Calculations on ordered Si0.5Sn0.5 (space group P6_3mc, hexagonal) (-1.5% biaxial strain parallel to (0001)) with DFT (PBEsol) (remark: without LO-TO splitting) yield a highest phonon wavenumber at q = 0 (without LO–TO splitting) of 355 cm⁻¹.
With MACE-MPA-0 (machine-learned potential), we obtain for CuAgIn2Se2Te2 (space group P1, triclinic) (+2.25% shear deformation between [010] and [100]) (remark: without LO-TO splitting) a highest phonon wavenumber at q = 0 (without LO–TO splitting) of 184 cm⁻¹.
With PET-OMat-S (machine-learned potential), we obtain for Li2CrOCl5 (space group Cm) (remark: without LO-TO splitting) a highest phonon wavenumber at q = 0 (without LO–TO splitting) of 941 cm⁻¹.
With DFT (PBEsol), we obtain for SbTeS (space group C2/m, monoclinic) (fixed BiTeS cell) (remark: without LO-TO splitting) a highest phonon wavenumber at q = 0 (without LO–TO splitting) of 257 cm⁻¹.
With hybrid DFT (HSE06), we obtain for TaCo2B4 (space group Immm) (remark: without LO-TO splitting) a highest phonon wavenumber at q = 0 (without LO–TO splitting) of 835 cm⁻¹.
Calculations on AgCu2Sn2 (space group P-6m2, hexagonal) with HSE12s (remark: without LO-TO splitting) yield a highest phonon wavenumber at q = 0 (without LO–TO splitting) of 192 cm⁻¹.
Calculations on LiTiRhPb (space group F-43m) (on the lattice of LiZrRhPb) with DFT (r2SCAN) (remark: without LO-TO splitting) yield a highest phonon wavenumber at q = 0 (without LO–TO splitting) of 342 cm⁻¹.
With hybrid DFT (HSE06), we obtain for Li5Cu (space group P4/mmm) (on the lattice of Ag5Cu) (remark: without LO-TO splitting) a highest phonon wavenumber at q = 0 (without LO–TO splitting) of 364 cm⁻¹.
With PET-OMat-S (machine-learned potential), we obtain for Mg4Bi (space group P-3m1, trigonal) (remark: without LO-TO splitting) a highest phonon wavenumber at q = 0 (without LO–TO splitting) of 284 cm⁻¹.
With EAM (force field), we obtain for TaW3Mo4 (space group Pmmm, orthorhombic) ((100)-plane biaxial strain: +1.5%, cell clamped out of plane) (remark: without LO-TO splitting) a highest phonon wavenumber at q = 0 (without LO–TO splitting) of 246 cm⁻¹.
With DFT (PBEsol), we obtain for RbKCaH4 (space group I4mm) (+3.6% shear strain between [001] and [100]) (remark: without LO-TO splitting) a highest phonon wavenumber at q = 0 (without LO–TO splitting) of 1217 cm⁻¹.
With DFT (PBEsol), we obtain for Sr2HfS4 (space group I4/mmm, tetragonal) (fixed Ba2HfS4 cell) (remark: without LO-TO splitting) a highest phonon wavenumber at q = 0 (without LO–TO splitting) of 377 cm⁻¹.
With SevenNet-l3i5 (machine-learned potential), we obtain for BaNaN (space group I4mm, tetragonal) (remark: without LO-TO splitting) a highest phonon wavenumber at q = 0 (without LO–TO splitting) of 374 cm⁻¹.
With DFT (r2SCAN), we obtain for WCo5 (space group P-62m, hexagonal) (fixed CuCo5 cell) (remark: without LO-TO splitting) a highest phonon wavenumber at q = 0 (without LO–TO splitting) of 303 cm⁻¹.
Calculations on ordered Ga0.5Al0.5P0.5As0.5 (space group R3m, rhombohedral) (under uniaxial strain of -1% in the [0001] direction) with PET-MAD-S 1.6+D3(BJ) (machine-learned potential) (remark: without LO-TO splitting) yield a highest phonon wavenumber at q = 0 (without LO–TO splitting) of 435 cm⁻¹.
Calculations on Zn6S2Te3Se (space group P1, triclinic) with DFT (PBEsol) (remark: without LO-TO splitting) yield a highest phonon wavenumber at q = 0 (without LO–TO splitting) of 304 cm⁻¹.
With SevenNet-0 (machine-learned potential), we obtain for HfVN2 (space group I4_1/amd, tetragonal) (remark: not the ground state; without LO-TO splitting) a highest phonon wavenumber at q = 0 (without LO–TO splitting) of 426 cm⁻¹.
With DFT (r2SCAN), we obtain for Ga2SeTe2 (space group Imm2, orthorhombic) (at 8 GPa) (remark: without LO-TO splitting) a highest phonon wavenumber at q = 0 (without LO–TO splitting) of 291 cm⁻¹.
With PET-MAD-S 1.6 (machine-learned potential), we obtain for W3SiGe5 (space group C2) (+1.8% shear strain between [001] and [010]) (remark: without LO-TO splitting) a highest phonon wavenumber at q = 0 (without LO–TO splitting) of 354 cm⁻¹.
Calculations on SrAg2Se2 (space group P-3m1) with PET-OMat-S (machine-learned potential) (remark: without LO-TO splitting) yield a highest phonon wavenumber at q = 0 (without LO–TO splitting) of 155 cm⁻¹.
Calculations on BaMgAg2 (space group R-3m, rhombohedral) with DFT (r2SCAN) (remark: without LO-TO splitting) yield a highest phonon wavenumber at q = 0 (without LO–TO splitting) of 230 cm⁻¹.
With r²SCAN+D3(BJ), we obtain for LuHOSe (space group P21/m) (remark: without LO-TO splitting) a highest phonon wavenumber at q = 0 (without LO–TO splitting) of 3624 cm⁻¹.
With DFT (PBEsol), we obtain for NbPt3 (space group Pm-3m, cubic) (+0.5% biaxial strain parallel to (001)) (remark: without LO-TO splitting) a highest phonon wavenumber at q = 0 (without LO–TO splitting) of 168 cm⁻¹.
With DFT (PBEsol), we obtain for SbInF6 (space group R-3, rhombohedral) (fixed SbRhF6 cell) (remark: without LO-TO splitting) a highest phonon wavenumber at q = 0 (without LO–TO splitting) of 528 cm⁻¹.
Calculations on Cu2AlBSe4 (space group I-4, tetragonal) with r²SCAN+D4 (remark: without LO-TO splitting) yield a highest phonon wavenumber at q = 0 (without LO–TO splitting) of 546 cm⁻¹.
Calculations on SnTi2Se6 (space group R-3, rhombohedral) with r²SCAN+D3(BJ) (remark: without LO-TO splitting) yield a highest phonon wavenumber at q = 0 (without LO–TO splitting) of 290 cm⁻¹.
With DFT (PBEsol), we obtain for TiW2CN2 (space group Amm2, orthorhombic) (remark: without LO-TO splitting) a highest phonon wavenumber at q = 0 (without LO–TO splitting) of 709 cm⁻¹.
With DFT (PBEsol), we obtain for Sr2HfO4 (space group Pbam, orthorhombic) (remark: without LO-TO splitting) a highest phonon wavenumber at q = 0 (without LO–TO splitting) of 631 cm⁻¹.
Calculations on ordered In0.8Ga0.2P0.6Sb0.4 (space group R3m, rhombohedral) (+0.8% biaxial strain parallel to (11-20)) with DFT (r2SCAN) (remark: without LO-TO splitting) yield a highest phonon wavenumber at q = 0 (without LO–TO splitting) of 316 cm⁻¹.
With DFT (PBEsol), we obtain for Ca3N2 (space group P6_3/mmc, hexagonal) (remark: without LO-TO splitting) a highest phonon wavenumber at q = 0 (without LO–TO splitting) of 504 cm⁻¹.
Calculations on Hf3Rh (space group Fm-3m) with DFT (r2SCAN) (remark: without LO-TO splitting) yield a highest phonon wavenumber at q = 0 (without LO–TO splitting) of 130 cm⁻¹.
With DFT (r2SCAN), we obtain for Hf2NbC3 (space group P-3m1, trigonal) (under uniaxial strain of +0.8% in the [0001] direction) (remark: without LO-TO splitting) a highest phonon wavenumber at q = 0 (without LO–TO splitting) of 645 cm⁻¹.